Computed values

- Lu2Ni2In (Cmmm), (111) top surface, current along [10-1], single crystal with fully diffuse surfaces, with the a axis shorter than b: r2SCAN + a Boltzmann size-effect model (remark: not checked against measurements; its bulk resistivity comes from a calculation that missed its lab check) electrical resistivity as a 5 nm thin film at 295 K 28.2 μΩ-cm, electrical resistivity as a 10 nm thin film at 295 K 19.6 μΩ-cm, electrical resistivity as a 20 nm thin film at 295 K 15.1 μΩ-cm
- Sn4AuNi2 (#166), Fuchs–Sondheimer p = 0, no grain-boundary scattering, averaged over orientations: RPBE + a Boltzmann size-effect model (remark: not checked against measurements; its bulk resistivity comes from a calculation that missed its lab check) electrical resistivity as a 5 nm thin film at 295 K 29.6 μΩ-cm, electrical resistivity as a 10 nm thin film at 295 K 22.3 μΩ-cm, electrical resistivity as a 20 nm thin film at 295 K 18.4 μΩ-cm, electrical resistivity as a 50 nm thin film at 295 K 16.0 μΩ-cm
- WPt2 (Immm), (111) top surface, current along [1-10], single crystal with fully diffuse surfaces: r2SCAN + a Boltzmann size-effect model (remark: not checked against measurements; its bulk resistivity comes from a calculation that missed its lab check) electrical resistivity as a 5 nm thin film at 295 K 27.7 μΩ-cm, electrical resistivity as a 10 nm thin film at 295 K 22.3 μΩ-cm, electrical resistivity as a 20 nm thin film at 295 K 19.5 μΩ-cm
- Ag2Ca (#74), J ∥ [1-10] on (111), single crystal, Fuchs-Sondheimer-type diffuse surfaces with p = 0: r2SCAN + a Boltzmann size-effect model (remark: not checked against measurements; its bulk resistivity comes from a calculation that missed its lab check) electrical resistivity as a 5 nm thin film at 295 K 27.8 μΩ-cm, electrical resistivity as a 10 nm thin film at 295 K 18.8 μΩ-cm, electrical resistivity as a 20 nm thin film at 295 K 13.8 μΩ-cm
- Nb5B6 (Cmmm), (010) top surface, current along [100], single crystal with fully diffuse surfaces, with the a axis shorter than b: r2SCAN + a Boltzmann size-effect model (remark: not checked against measurements; its bulk resistivity comes from a calculation that missed its lab check) electrical resistivity as a 5 nm thin film at 295 K 19.1 μΩ-cm, electrical resistivity as a 10 nm thin film at 295 K 15.2 μΩ-cm, electrical resistivity as a 20 nm thin film at 295 K 13.0 μΩ-cm
- In4NiCa (#63), J ∥ [100] on (011), single crystal, Fuchs-Sondheimer-type diffuse surfaces with p = 0: r2SCAN + a Boltzmann size-effect model (remark: not checked against measurements; its bulk resistivity comes from a calculation that missed its lab check) electrical resistivity as a 5 nm thin film at 295 K 22.2 μΩ-cm, electrical resistivity as a 10 nm thin film at 295 K 16.0 μΩ-cm, electrical resistivity as a 20 nm thin film at 295 K 12.7 μΩ-cm
- Co2MoB4 (#71), J ∥ [1-10] on (110), single crystal, Fuchs-Sondheimer-type diffuse surfaces with p = 0: r2SCAN + a Boltzmann size-effect model (remark: not checked against measurements; its bulk resistivity comes from a calculation that missed its lab check) electrical resistivity as a 5 nm thin film at 295 K 24.4 μΩ-cm, electrical resistivity as a 10 nm thin film at 295 K 17.1 μΩ-cm, electrical resistivity as a 20 nm thin film at 295 K 13.2 μΩ-cm